Simulation summary

Crystal  Symmetry  Case  Method  Remark  WF [eV]
Hf2Ru6C  Fm-3m  (111) surface, 18.3 Å film  HSE06  -  4.53
Al4CuCo3(1 1 0) surface  P2/m  9.2-Å-thick slab  HSE06  -  4.57
Ga2Cu4ZrSc(11-20) surface  P-6m2  4.2-Å-thick slab  r2SCAN  -  4.19
MoV4(0001) surface  R-3m  8.7-Å-thick slab  r2SCAN+SOC  -  3.70
SnPd5Se2  -  point defect Ni_Pd (10-fold site) in a sheet, substituted fraction x = 1/20  PBEsol+U  doubtful  4.82
Co4Fe(0001) surface  R-3m  12.0-Å-thick slab  r2SCAN  -  4.30
Mo3Nb2Se10  Cm  2D sheet, layer count 2  BEEF-vdW  -  5.60
hexagonal nickel sulphide(10-10) surface  -  5.9-Å-thick slab  r2SCAN  -  5.52